The (10$\bar{1}$0) face of Ca$_2$Au$_3$Zn$_6$ [P$\bar{6}$2m, No. 189] (13.2 Å thin film) was studied in HSE06, where its work function equals 3.72 eV.

A neutral Se-on-Te antisite (next to 3 W) in WMoSe2Te2 [Pmm2] (24-atom cell) was studied in r2SCAN+rVV10, where its mean outward shift of the defect site's first shell of neighbours equals -0.043 Å and its largest shift of a host atom equals 0.054 Å.

The (10-11) surface of Pt7Ag6 [R-3m] (13.5 Å film) was studied in HISS (remark: doubtful: it includes the strain energy of another functional's geometry), where its surface energy equals 1.34 J/m2.

LuBiO2 [R-3m] was studied in MACE-MPA-0 (machine-learned potential), where its lowest optical phonon at the zone centre (negative if imaginary) equals 51.81 cm⁻¹.

Sr$_2$Pd [I4/mcm, No. 140] was studied in PET-OMAD-S (machine-learned potential), where its volume equals 31.7 Å³/atom.

Within rev-vdW-DF2, Ba2BiSb3O8 [Cm] is found to have a mean distance from Bi to its 4 nearest neighbours of 2.208 Å and a mean distance from Sb to its 4 nearest neighbours of 2.122 Å.

Within HISS, the (111) face of Y$_6$Al$_2$O [Fm$\bar{3}$m, No. 225] (10.9 Å thin film) is found to have a theoretical band gap of 0.00 eV.

ZrTi$_2$V$_6$Mn$_3$ [Immm, No. 71] was studied in MACE-MPA-0 (machine-learned potential), where its transverse speed of sound in a polycrystal equals 2.641 km/s and its elastic Debye temperature equals 369.5 K.

RbNaHgF$_6$ [P312, No. 149] was studied in r2SCAN+SOC, where its formation energy equals -1.90 eV/atom.

The (010) surface of Pb4SnSe2Te3 [Cm] (6.7 Å film) was studied in r2SCAN+rVV10 (remark: doubtful: it includes the strain energy of another functional's geometry), where its surface energy equals 0.53 J/m2.

The (10$\bar{1}$1) face of SrOs$_2$O$_6$ [P$\bar{3}$1m, No. 162] (10.2 Å thin film) was studied in r2SCAN, where its work function equals 4.52 eV.

Within r2SCAN, Mg3Y3RhPd2 [P31m] is found to have a density of states within about 0.4 eV of the Fermi level of 0.675 states/eV per atom.

Te$_{As}$ (site 3 of 3) in Ga$_7$P$_2$As$_5$ [I$\bar{4}$m2, No. 119] (1-in-10 replacement) was studied in r2SCAN, where its theoretical widest gap near the Fermi level equals 1.067 eV and its theoretical gap between filled and empty levels equals 0.000 eV.

Zr$_2$Si (dizirconium silicide) [I4/mmm, No. 139] was studied in r2SCAN, where its formation energy equals -0.74 eV/atom. When Zr2Si (CuAl2 type, I4/mcm) is measured, the formation enthalpy is -50 kcal/mol (298 K).

Lu$_4$Te$_3$S$_2$O$_2$ [C2, No. 5] was studied in MACE-MPA-0 (machine-learned potential), where its formation energy equals -2.05 eV/atom.

The (11$\bar{2}$0) face of BaSnO$_3$ (barium stannate) [R$\bar{3}$, No. 148] (5.7 Å thin film) was studied in HSE12, where its ionization energy equals 6.60 eV. In the lab, BaSnO3 (Pm-3m) shows an ionisation energy of 7.01 eV.